| Crystal | Space group | Functional | Volume [Å³ per atom] |
|---|---|---|---|
| TiVMoB7 | P2/m | r2SCAN | 8.6 |
| Cs5Pb3F15 | R3m, rhombohedral | r²SCAN+rVV10 | 19.9 |
| Ag2BiTeI3 | Amm2, orthorhombic | r²SCAN+D4 | 34.9 |
| V6As | Cmmm, orthorhombic | PBEsol | 13.3 |